Calculated properties

the reaction Mo((CH3)3CN)2Cl2* → Mo((CH3)3CN)2Cl* + Cl* on Mo(110) precovered with 6.8 Cl per nm², 1.75 nm² cell; harmonic transition-state theory on RPBE//rev-vdW-DF2 (remark: an earlier saddle may be higher; may be too fast, as any rise to the separated fragments isn't counted); decadic logarithm of the reactive sticking coefficient at 300 °C in the absence of blocking by the layer -26.7
reaction Ru(CH2CHCHCH2)(PhEt)* → Ru(CH2CHCCH2)(PhEt)* + H* on Ru(10-15) precovered with 11.8 H per nm², 1.69 nm² cell, PhEt: ethylbenzene; harmonic transition-state theory on r2SCAN+rVV10//rev-vdW-DF2 (remark: the same calculation in rev-vdW-DF2 missed its lab check on clean surfaces' barriers; may be too fast, as any rise to the separated fragments isn't counted); decadic logarithm of the reactive sticking coefficient at 300 °C in the absence of blocking by the layer 0.0
reaction Rh(acac)(cod)* → Rh(cod)* + acac* on Rh(111) precovered with 2.5 CH3 per nm², 1.57 nm² cell, acac: acetylacetonate, cod: 1,5-cyclooctadiene; harmonic transition-state theory on RPBE//rev-vdW-DF2 (remark: the layer rearranges into a higher form than its reference, and a lower one may exist; the search may have missed a lower arrangement of the layer; any barrier to entering the layer is left out; DFT didn't follow the whole path; may be too fast, as any rise to the separated fragments isn't counted); decadic logarithm of the reactive sticking coefficient at 300 °C in the absence of blocking by the layer -13.3
reaction Cu(dmap)2* → Cu(CH3N(CH2)CH2CH(CH3)O)(dmap)* + H* on Al/Cu-terminated θ-CuAl2(101), dmap: 1-dimethylamino-2-propoxide; harmonic transition-state theory on rev-vdW-DF2 (remark: this method missed its lab check on barriers; it probably has a faster way to split); log10 of the reactive sticking coefficient at 300 °C 0.0
Ir(CH2CHCH2)(CO)3(ads) → Ir(CH2CHCH2)(CO)2(ads) + CO(ads) on O-covered Ir(111), initial O coverage 7.4 atoms nm⁻², 1.61 nm² cell; harmonic transition-state theory on rev-vdW-DF2 (remark: this method missed its lab check on clean surfaces' barriers; may be too fast, as any rise to the separated fragments isn't counted); decadic logarithm of the reactive sticking coefficient at 300 °C in the absence of blocking by the layer 0.0
reaction Mo(N(CH3)2)4* → Mo(N(CH3)2)3* + N(CH3)2* on Si-terminated tetragonal MoSi2(112) precovered with 4.8 H per nm², 1.65 nm² cell; harmonic transition-state theory on optB88-vdW//rev-vdW-DF2 (remark: the same calculation in rev-vdW-DF2 missed its lab check on clean surfaces' barriers; the saddle has no imaginary mode on a rigid slab; the surface itself rearranges; any barrier to entering the layer is left out; may be too fast, as any rise to the separated fragments isn't counted); decadic logarithm of the reactive sticking coefficient at 300 °C in the absence of blocking by the layer 0.0